Computed values

compound	symmetry	system	theory	calculated smallest direct gap [eV]
LiNbO3-type ZnGeO3	-	+1% [11-20] uniaxial strain	HSE06 hybrid DFT	3.625
TiGeO4	No. 119	-3% biaxial strain in (001), no Poisson relaxation	SCAN+rVV10	3.317
RbAsTe2	R3m	-	DFT-LDA	1.032
BaMg5P4	No. 164	-	DD-PBE0	2.241
Ba4AsBiO	No. 107	-	r2SCAN0	2.058
Sr2AlNbO6	No. 225	-0.8% [110] uniaxial strain	r2SCAN+D3(BJ)-ATM	3.472
RbLiH2I4	No. 23	-	r2SCAN meta-GGA	4.361
beta-ZrMo2O8	-	-2.25% [001] uniaxial strain	optB88-vdW	3.058
SiS2	No. 154	P = 4.5 GPa	HISS	3.863
Mg2Cd2ZnTe5	No. 160	-	HISS+SOC	1.974
In2ZnGeN4	No. 82	-	HSE06 hybrid DFT	1.504
La4Se3SCl4	No. 6	-	HSE06 hybrid DFT	2.212